{"compound": "amorphous InGaZnO4", "system": "one Ne atom, at one cell's bottleneck, in a ring of 2 Ga, 2 In, 1 Zn and 5 O atoms, centred 1.46 Å from the nearest atom of the undisturbed glass, closest contact Ne to O 2.22 Å", "method": "r²SCAN on r²SCAN+rVV10 geometries", "remark": "not checked against measurements; a learned potential made the glass; bonds of the glass change; the top is approximate, as no saddle converged", "activation energy for permeation, from the gas phase to the top of the easiest path through the glass [eV]": 2.57, "migration energy Em (deepest site to the peak of the lowest-barrier path across the glass) [eV]": 2.13}
{"compound": "hexagonal tantalum(III) nitride (TaN)", "space_group": "P-6m2", "system": "cleavage along a (10-10) plane doped with Si at N sites, WC-type structure, 2.95 Si per nm² or 1 per 4 primitive cells of the plane, neutral cell, cut between atomic planes 1.70 Å apart, with N outermost on one side and Ta on the other", "method": "r²SCAN+rVV10 on r²SCAN geometries", "remark": "not checked against measurements; r2SCAN probably overstates the clean faces' magnetism; the clean faces are a reconstruction, which may need heat to form", "segregation energy per Si atom from the bulk to the relaxed fracture surface (negative for an embrittler) [eV]": -3.31, "relative change in relaxed W_sep vs. the pure crystal [%]": -31.7, "relaxed work of separation W_sep (both surfaces combined) [J/m^2]": 3.37}
{"compound": "polar orthorhombic Pca21 phase of HfO₂ in which lanthanum replaces 12.5% of the cations, filling consecutive cation planes normal to c one at a time, and 3.12% of the oxygen atoms are removed for charge balance", "system": "stress-free, Hf28La4O62 cell", "method": "DFT (LDA)", "remark": "not checked against measurements; the polar phase is strongly distorted", "average ion-clamped dielectric constant ε∞": 5.11}
{"compound": "3C-SiC", "space_group": "F-43m", "system": "Al on Si's site next to B on C's site, in its lowest form at each charge", "method": "DFT-HSE06", "remark": "not checked against measurements", "lowest eigenvalue of the elastic dipole tensor in charge state -1, with the Fermi level at the VBM (positive for lattice expansion) [eV]": 6.3, "intermediate principal value of the elastic dipole tensor (positive = expansive) for charge state -1, Fermi level at the VBM [eV]": 15.3, "maximum principal elastic dipole, charge -1, EF − E_VBM = 0 (positive for expansion) [eV]": 15.3}
{"compound": "Mg-doped Si (Fd-3m, 3.9×10²⁰ cm⁻³, 0.781 at.% substitutional Mg)", "system": "periodic array of neutral dopants, at the undoped r2SCAN lattice", "method": "DFT-r2SCAN", "mean lattice strain Δa/a on cell relaxation [%]": 0.146, "dopant lattice expansion coefficient β = (Δa/a)/N [Å³]": 3.78}
{"compound": "amorphous In-Ga mixed oxide with a molar In-to-Ga ratio of 1:2", "system": "O atom (bonded to 2 In and 1 Ga; 3.75 Å from the defect) at an O vacancy (charge +2; the missing O was bonded to 1 In and 2 Ga; nearest metals Ga at 2.0 Å, Ga at 2.3 Å, In at 2.5 Å, Ga at 2.9 Å and Ga at 3.1 Å)", "method": "DFT-r2SCAN", "remark": "such values missed their lab check; a learned potential made the glass", "oxygen-17 quadrupolar coupling C_Q [MHz]": -4.44, "EFG tensor asymmetry": 0.87}
{"compound": "Si₃H₈(ads) → SiH₃SiH₂SiH₂(ads) + H(ads) on NbSi₂(10-12) (Si termination, Si precoverage 13.7 nm⁻²)", "system": "1.53 nm² cell", "method": "r²SCAN+rVV10//rev-vdW-DF2", "remark": "not checked against measurements; the layer has a lower arrangement that the search missed", "ΔE of reaction with adsorbates at infinite separation [eV]": -1.12}
{"compound": "α-quartz silicon(IV) oxide", "space_group": "P3₂21", "system": "pair made of an Al-on-Si substitution and a Sn-on-Si substitution, net spin 1 μB at charge 0 and 0 μB at charge -1", "method": "DFT-r2SCAN", "remark": "the pair isn't bound at some charges", "mass-weighted structural difference ΔQ = (Σ mi ΔR_i²)^½ between charge states 0 and -1 [amu^½ Å]": 2.14, "maximum atomic displacement between charge states 0 and -1 [angstrom]": 0.17}
{"compound": "bare Si(100) p(2×2) surface with tilted dimers", "system": "surface Si atom (bonded to 3 Si, and to Zr of the adsorbate; 0.1 Å below the adsorbate-free surface's top heavy atom; one of 2 alike) beside intact adsorbed Zr(NEtMe)4, coverage 0.42 per nm²", "method": "r²SCAN+rVV10", "remark": "partly dissociated, with a bond stretched by over 18%", "d_min(Si–Si) [angstrom]": 2.36, "Si-Si bond length (max) [angstrom]": 2.39, "interatomic distance of the Si-Zr bond (substrate to adsorbate) [angstrom]": 3.21}
{"compound": "breaking of the Si-O bond of Si(OH)₃-OH with H₃PO₄ as the aqueous etchant", "system": "2 further explicit waters, etchant at 1 mol/L, associative path", "method": "ωB97M-V/SMD//B3LYP-D4", "remark": "this method missed its lab check; the change with temperature is unreliable", "Gibbs free energy of activation ΔG‡ at 80 °C for the greatest climb from the reactants or any previously reached minimum [kJ/mol]": 66.7, "log10(k_Eyring/s⁻¹) per bond at 80 °C with 1 mol/L etchant": 3.0, "Gibbs free energy of activation ΔG‡ at 160 °C for the greatest climb from the reactants or any previously reached minimum [kJ/mol]": 83.4, "log10(k_Eyring/s⁻¹) per bond at 160 °C with 1 mol/L etchant": 2.9}
{"compound": "the second transition state in the aqueous cleavage of the Ta-O bond of TaO(OH)2-OTaO(OH)2 (a cluster model of Ta2O5) by H3PO4", "system": "2 further explicit waters, etchant at 1 mol/L, a path on which the metal first binds the new group; at this point: Ta-O forms", "method": "B3LYP-D4/C-PCM", "Ta(central)–O(leaving) bond length [angstrom]": 1.919, "absolute value of the imaginary frequency [cm^-1]": 60, "internuclear distance of the nascent Ta–O bond [angstrom]": 3.008, "angle θ between the incipient bond and the bond to the leaving group (LG) [degrees]": 76}
{"compound": "elementary step AlI₃* → AlI₂* + I* on CoAl(110) (Al/Co termination) precovered with 3.3 I nm⁻²", "system": "0.91 nm² cell", "method": "r²SCAN+rVV10//rev-vdW-DF2", "remark": "the same calculation in rev-vdW-DF2 missed its lab check on clean surfaces' barriers; the slab's lower magnetic state isn't used", "transition-state energy relative to the adsorbed reactant [eV]": 0.24, "transition-state energy referenced to the vapour-phase reactant [eV]": -2.69, "difference in gas-referenced transition-state energy between the covered and clean surfaces (covered − clean) [eV]": 1.02}
{"compound": "a shorted capacitor of polar (Pca21) ZrO2 (001) between Ti-ended TiN(111) electrodes", "system": "8 cation planes thick, rock-salt TiN strained to fit the film, abrupt single-domain model, polarization counted from cubic fluorite, with 1 O added for each outermost cation at its top interface, polarized toward the top interface, at the interface that the polarization points away from", "method": "r²SCAN+rVV10", "remark": "not checked against measurements", "area-normalised count of contacts from film oxygen to electrode titanium [per nm²]": 22.5, "closest O(film)···Ti(electrode) contact [angstrom]": 2.08, "mean contact distance d(O_film–Ti_electrode) [angstrom]": 2.15, "area-normalised count of contacts from film zirconium to electrode titanium [per nm²]": 26.3, "closest Zr(film)···Ti(electrode) contact [angstrom]": 2.95, "mean contact distance d(Zr_film–Ti_electrode) [angstrom]": 3.48}
{"compound": "La₂Si₂O₇ with an amorphous structure", "system": "reaction La-O + H2 → La-H + H-O of one molecule with one La-O bond, at one 2.36 Å bond picked for a low transition state and for a low product, with the attacked La bonded to 7 O, and the leaving O to 3 La at angles of 109° and 110° to the bond", "method": "r²SCAN+rVV10", "remark": "barely checked against measurements; a learned potential made the glass; probably about 0.2 eV too low, to judge by coupled cluster on molecules; the search is unsure in glasses with a metal; the attacked bond doesn't fully break", "ΔE‡ (relative to the separated gas molecule and glass) [eV]": 0.34}
{"compound": "the product complex of the gas-phase ligand exchange HfI4 + In(CH3)3 → Hf(CH3)I3 + In(CH3)2I", "system": "singlet", "method": "PW6B95-D3(BJ)//ωB97X-D3(BJ)", "remark": "not checked against measurements", "H_rel (298 K, separated reactants as zero) [kJ/mol]": -83.1}
{"compound": "the reaction SiH3CH3* → SiH2CH3* + H* on Co/Si-terminated CoSi(100) precovered with 6.8 CH3 per nm²", "system": "1.17 nm² cell", "method": "harmonic transition-state theory on r²SCAN+rVV10//rev-vdW-DF2", "remark": "the same calculation in rev-vdW-DF2 missed its lab check on clean surfaces' barriers; the layer rearranges into a higher form than its reference, and a lower one may exist; any barrier to entering the layer is left out; the slab's lower magnetic state isn't used", "base-10 logarithm of the reaction probability per incident gas molecule at 300 °C, if not blocked by the layer": -0.7}
{"compound": "amorphous In-Zn mixed oxide with a molar In-to-Zn ratio of 1:1", "system": "Zn atom (bonded to 3 O and 1 H; to 4 O without the defect; 1.78 Å from the defect) at an O vacancy with one H 2.3 Å away (charge -1; as H on metal; the missing O was bonded to 1 In and 3 Zn; the metals nearest to the vacant site are In at 1.9 Å, Zn at 2.0 Å, Zn at 2.2 Å, Zn at 2.2 Å and In at 3.0 Å)", "method": "DFT-r2SCAN", "remark": "such values missed their lab check; a learned potential made the glass; it may ionize in a larger cell; metals trap two of the electrons, and in HSE06 such forms are almost never as stable as charge +1", "QCC C_Q for Zn-67 [MHz]": 21.8, "EFG tensor asymmetry": 0.81}
{"compound": "elementary step Ir(CH₂CHCH₂)₃* → Ir(CH₂CHCH₂)₂* + CH₂CHCH₂* on Ir(211) at an O precoverage of 7.7 nm⁻²", "system": "1.82 nm² cell", "method": "RPBE//rev-vdW-DF2", "transition-state energy relative to the adsorbed reactant [eV]": 2.36, "transition-state energy referenced to the vapour-phase reactant [eV]": 2.26}
{"compound": "hydroxylated α-Al₂O₃(0001) with a bridging OH density of 15.3 nm⁻²", "system": "band of the symmetric Si-Cl stretch of Cl bonded to Si (mixed with the motion of the slab's own bonds; one mode per cell) at the reacting site after the step O-H* + SiCl4 → O-SiCl3* + HCl, 1.4 nm² cell", "method": "rev-vdW-DF2", "remark": "such values missed their lab check in r2SCAN+rVV10; the product may have lower forms; less sure, as it couples to atoms that were held", "band position (harmonic approximation) [cm^-1]": 423}
{"compound": "bare NiAl (110) substrate", "system": "N atom (in a molecule with no bond to the surface; bonded to 2 C and Ta; N-C 1.45 Å, N-Ta 1.97 Å) of intact adsorbed Ta(NMe2)5, coverage 1.08 per nm²", "method": "r²SCAN ΔSCF on r²SCAN+rVV10 geometries", "remark": "not checked against measurements", "initial-state part of the N 1s shift (relative to N bonded to 2 C and Ta in gaseous Ta(NMe2)5, 1.45, 1.45 and 1.98 Å from its heavy neighbours, after adding the adsorbate-free surface's work function) [eV]": 0.80}
{"compound": "gas-phase formation of Si(NH₂)₄ and CH₄ from Si(CH₃)(NH₂)₃ and NH₃ by protonolysis", "method": "transition-state theory with Eckart tunneling on PBE0-D3(BJ)//ωB97X-D3(BJ)", "remark": "the same calculation in ωB97M-V missed its lab check on rates", "log₁₀ of the rate coefficient in cm³ molecule⁻¹ s⁻¹ at 100 °C in the high-pressure limit": -38.0, "log₁₀ of the rate coefficient in cm³ molecule⁻¹ s⁻¹ at 200 °C in the high-pressure limit": -33.0, "log₁₀ of the rate coefficient in cm³ molecule⁻¹ s⁻¹ at 300 °C in the high-pressure limit": -29.7, "log₁₀ of the rate coefficient in cm³ molecule⁻¹ s⁻¹ at 400 °C in the high-pressure limit": -27.4}
{"compound": "SiH₃CH₃ on Si-terminated tetragonal WSi₂(112) at an initial Si adatom coverage of 14.5 × 10¹⁴ cm⁻²", "system": "1.24 nm² cell", "method": "optB88-vdW//rev-vdW-DF2", "remark": "the same calculation in rev-vdW-DF2 missed its lab check on clean surfaces; the surface itself rearranges; the layer rearranges into a lower form than its reference; an adsorbed state may be short-lived; the search may have missed a lower arrangement of the layer", "energy of adsorption (negative = exothermic) [eV]": -0.64, "shift in adsorption energy vs. the clean surface (positive if weaker) [eV]": -0.26}
{"compound": "substitutional Nb at the Mo site 1.2 Å below the Si-terminated (10-11) surface of hexagonal MoSi₂", "method": "RPBE on rescaled rev-vdW-DF2 geometries", "remark": "the same calculation in rev-vdW-DF2 missed its lab check on pure metals", "substitution energy E_sub (Nb on the Mo site, elemental solid reference states) [eV]": -0.11, "energy of segregation from the corresponding site 4.6 Å deep to this site (negative if favorable) [eV]": 0.04}
{"compound": "C replacing O, plus added H, near the interface of an amorphous Al₂O₃ layer on amorphous InGa₃Zn₂O₈", "system": "1.0 Å into the amorphous InGa3Zn2O8 from interface 1", "method": "DFT-HSE06", "remark": "one site in one model; a nearby site is lower; a lower state of another sort isn't counted; includes a wider rearrangement of the stack; an unsure charge correction; the passivant doesn't stay bonded at the defect; not checked against measurements", "binding energy of H relative to a free H atom (positive if bound), charge state +4 before and after binding [eV]": 2.59}